Computed values

| Compound | System | Method | Remark | Result |
|---|---|---|---|---|
| amorphous InGaZnO4 (cooled at 3 K/ps) | Zn atom (bonded to 4 O; 3.72 Å from the defect) at an O vacancy holding one H (charge +1; as H on metal; the missing O was bonded to 1 Ga and 2 Zn; nearest metals Ga at 1.5 Å, Zn at 2.0 Å, Zn at 2.6 Å, Ga at 2.9 Å and Ga at 2.9 Å) | LAK on r2SCAN geometries | such values missed their lab check; a learned potential made the glass; includes a lasting rearrangement of the glass | ⁶⁷Zn quadrupolar coupling constant C_Q 27.2 MHz |
| (101)-oriented α-cristobalite SiO₂ with a single-silanol surface concentration of 4.9 × 10¹⁴ cm⁻² | N atom (in a molecule with no bond to the surface; bonded to 2 C and Hf; accepting an H bond from O; one of 4 alike) of intact adsorbed Hf(NEt2)4, coverage 0.61 per nm² | r2SCAN ΔSCF on r2SCAN+rVV10 geometries | its lab check passed, but had no case like this; at best metastable, as a reacted form is lower | binding energy Eb of the nitrogen 1s level with respect to the vacuum level of the surface without adsorbates (calibrated to one measured line) 402.83 eV |
| nickel impurity at the (101̄1)[12̄10] symmetric tilt boundary in hexagonal close-packed ruthenium | substituting for Ru 2.3 Å from the boundary plane, one solute atom per 0.66 nm² | DFT-r2SCAN | this method missed its lab check | E_seg relative to a substitutional site in bulk Ru (negative if bound) -0.09 eV |